1. UBr₄Cl in No. 2: r²SCAN+rVV10 U–Cl nearest-neighbor distance 2.47 Å, U–Br nearest-neighbor distance 2.62 Å
2. Rb2NaCmBr6 in Fm-3m: r²SCAN+rVV10 effective density of states in the valence band at 300 K 2.6e+20 cm⁻³, VB1–VB2 splitting in the spin channel of the VBM 0.00 eV, absolute VBM↑–VBM↓ separation 0.16 eV
3. silver iridium fluoride (AgIr₂F₁₁) in No. 140: r²SCAN shifted to the HSE06 gap threshold energy for direct absorption of 10 per micrometer 1.76 eV, maximum theoretical PV efficiency for a 0.5-micrometer-thick absorber (direct absorption only) 27.5 %
4. lanthanum iron indium sulfide (La₃FeInS₇) in No. 173: DFT (r2SCAN) mean energy of the filled indium 5s states measured from the valence band edge -7.18 eV, indium 5p occupation number per atom 1.5, sulfur 3p occupation number per atom 4.7, mean energy of the filled sulfur 3p states measured from the valence band edge -2.92 eV
5. bismuth tin telluride (Bi₂SnTe₄) in No. 63: r²SCAN+rVV10 E_f -0.21 eV atom⁻¹; vs experiment: Bi2SnTe4 (R-3m): formation enthalpy = -170.5 kJ/mol (298 K, EMF)
6. intermetallic MgZn₂Ga₈ in No. 12: DFT (r2SCAN) partial DOS of Zn 3d states at E_F per eV and Zn atom 0.010, partial DOS of Ga 4s states at E_F per eV and Ga atom 0.11, partial DOS of Ga 4p states at E_F per eV and Ga atom 0.30
7. intermetallic Sr₅Pd₂Zn₅ in No. 12: DFT (r2SCAN) palladium 4d occupation number per atom 9.7, occupied Pd 4d band centre relative to E_F -3.01 eV, zinc 3d occupation number per atom 10, occupied Zn 3d band centre relative to E_F -7.38 eV
8. strontium magnesium gallium silicide (SrMgGa₂Si) in No. 44: DFT (r2SCAN) bare intraband plasma frequency ħω_p 3.19 eV, lowest unscreened intraband plasma energy over electric-field directions 2.67 eV, first (lowest) plasmon energy 13.01 eV, solar absorptivity of the opaque material 46 %, fraction of daylight transmitted by a 10-nm-thick film 19 %, spectral width of the indefinite-permittivity range 0.00 eV
9. Cu2HgSiTe2S2 in C2: DFT (r2SCAN) stiffness matrix element C44 36.6 GPa, stiffness matrix element C55 24.0 GPa, stiffness matrix element C66 36.9 GPa, stiffness matrix element C15 -12.3 GPa, stiffness matrix element C25 2.7 GPa, stiffness matrix element C35 7.7 GPa
10. intermetallic SrPd₃In₂ in No. 194: DFT (r2SCAN) plasma frequency 5.54 eV, root mean square (RMS) electron velocity on the Fermi surface 7.77 ×10⁵ m/s, electrical resistivity times electron MFP 13.1 ×10⁻¹⁶ Ω m², minimum plasma energy ħω_p 4.44 eV, max. plasma freq. 6.02 eV, resistivity × MFP along the best axis 11.0 ×10⁻¹⁶ Ω m²
11. wurtzite ZnS: DFT (r2SCAN) ⟨q_Bader⟩(Zn) 0.97 e, ⟨q_Bader⟩(S) -0.97 e
12. intermetallic CaMg₂Ag₂ in No. 139: DFT (r2SCAN) 400–700 nm absorption cross section per volume of a sphere in water in the small-particle limit 25 μm²/μm³, 700–1350 nm absorption cross section per volume of a sphere in water in the small-particle limit 2.0 μm²/μm³
13. strontium palladium germanide (SrPd₉Ge₂) in No. 141: DFT (r2SCAN) ε″ (interband, 3 eV) 12, ε″ (interband, 5 eV) 4.2
14. Mn₄In₄Se₅S₅ in No. 8: r²SCAN+rVV10 shifted to the HSE06 gap static index of refraction (electronic only) 2.61, optical permittivity ε_opt 6.82, real refractive index (589 nm) 2.87, optical anisotropy Δn in the long-wavelength limit 0.163, birefringence at 589 nm 0.229, threshold energy for direct absorption of 1 per micrometer 2.27 eV
15. intermetallic LaPd₅ in No. 65: DFT (r2SCAN) average imaginary part of the interband relative permittivity (800–2500 nm) 25
16. strontium silver phosphide (Sr₂Ag₆P₅) in No. 139: DFT (r2SCAN) perceptual lightness L* 65, color coordinate a* -1, CIELAB b* -2, chroma (C*_ab) 3